DFT results

| Formula | Case | Method | Remark | log10 kr (reverse reaction, kr in s⁻¹) at 400 °C |
|---|---|---|---|---|
| bare Mo(110) | reaction MoCl5 → MoCl4* + Cl* at a full inhibitor layer of pinacolborane (bound by HBpin → BC6H12O2* + ½ H2; 2.6 per nm²), 1.54 nm² cell, gas at 10 Pa | transition-state theory on r²SCAN+rVV10 | not checked against measurements; each molecule is taken to wait as the bound ion; from a constrained structure, not a true saddle; other bonds change too; the top may be a constrained point on the way into the layer; with estimated vibrations | -12.8 |